DFT results

| Formula | Symmetry | Theory | Result |
|---|---|---|---|
| K2SrNpF8 | Pmmm | DFT-r2SCAN | electron mass (along a) 28 m_e |
| CrNbO$_{4}$ | Pbcn, orthorhombic | r²SCAN+U | electron mass (along a) 1.9 m_e; electron mass (along c) 3.4 m_e; electron mass (along b) 9.8 m_e |
| ZnInSbF6 | P3 | r²SCAN+rVV10 | electron mass (in the ab plane) 0.73 m_e; electron mass (along c) 0.92 m_e |
| Ce$_{2}$O$_{2}$Po | I4/mmm, tetragonal | DFT-r2SCAN | electron mass (in the ab plane) 1.1 m_e; electron mass (along c) 5.1 m_e |
| O$_{10}$Sc$_{2}$Si$_{3}$Sr | P2$_{1}$/m, monoclinic | DFT-r2SCAN | electron mass (along b) 15 m_e; electron mass (at 10° from the normal to the bc plane) 33 m_e |
| Sr2PuNbO6 | C2/m | DFT-r2SCAN | electron mass (along b) 0.46 m_e; electron mass (at 2° from c) 0.51 m_e; electron mass (at 2° from the normal to the bc plane) 12 m_e |
| ilmenite-type O$_{3}$SnTi | R$\bar{3}$, rhombohedral | r²SCAN+rVV10 | electron mass (in the ab plane) 1.9 m_e; electron mass (along c) 1.7 m_e |
| C$_{10}$H$_{12}$ClNO$_{3}$ | P2$_{1}$, monoclinic | r²SCAN+rVV10 | electron mass (along b) 3.4 m_e; electron mass (at 8° from the normal to the bc plane) 3.5 m_e; electron mass (at 8° from c) 16 m_e |